Rb3Ta(O2)4 (I-42m) | DFT-r2SCAN | ε∞ (r2SCAN): 2.61
chalcopyrite BeGeP₂ | DFT-r2SCAN | ε∞ (r2SCAN): 9.57
Ga2TiO5 (Pnma) | DFT-r2SCAN | ε∞ (r2SCAN): 5.01
scheelite-type ErVO₄ | DFT-r2SCAN | ε∞ (r2SCAN): 4.67
smirnite (Bi₂O₂(TeO₃)) | DFT-r2SCAN | ε∞ (r2SCAN): 5.10
Na2InAlTe4 (I-4) | DFT-r2SCAN | ε∞ (r2SCAN): 5.45
Ca₂ScSbO₆ (P2₁/c) | DFT-r2SCAN | ε∞ (r2SCAN): 3.89
Tl2HgSiSe4 (I-42m) | DFT-r2SCAN | ε∞ (r2SCAN): 8.30
chalcopyrite BeGeAs₂ | DFT-r2SCAN | ε∞ (r2SCAN): 11.09
Pb3TiO5 (P21) | DFT-r2SCAN | ε∞ (r2SCAN): 5.29
Ag₂MoO₄ (Fd3̄m) | DFT-r2SCAN | ε∞ (r2SCAN): 4.81
CaBe₂N₂ (I4/mcm) | DFT-r2SCAN | ε∞ (r2SCAN): 4.77